First-principles data

AgRh$_{2}$S$_{4}$ in Fd$\bar{3}$m | r²SCAN | shear modulus: 17 GPa | Young's modulus: 49 GPa